DFT results

formula, system, theory, result
product complex of the gas-phase ligand exchange Ti(N(CH3)2)4 + Al(CH3)2Cl → Ti(N(CH3)2)3Cl + Al(N(CH3)2)(CH3)2, S = 0, ωB97X-D3(BJ), r(Ti–N) of the scissile bond 2.21 Å; MBO(Ti–N) for the bond broken during the reaction 0.46; r(Al–Cl) of the scissile bond 4.74 Å; MBO(Al–Cl) for the bond broken during the reaction 0.00; Ti-Cl internuclear distance for the bond formed in going from reactants to products 2.34 Å; bond order (Mayer) of the Ti–Cl bond formed on going from reactants to products 1.09
intermediate in the aqueous cleavage of the Ti-N bond of TiF3-NH2 (a cluster model of the oxidised surface of a nitride of Ti) by HF2⁻, "3 further explicit waters, etchant at 1 mol/L, a path on which the metal first binds the new group; at this point: with the bond whole and a new group other than water on the metal", B3LYP-D4/C-PCM, interatomic distance r(Ti-N) for the bond to the departing group 2.235 Å; Ti–O distance to the incoming group 2.025 Å; angle between the newly bound group and the leaving group at the reaction center 83 deg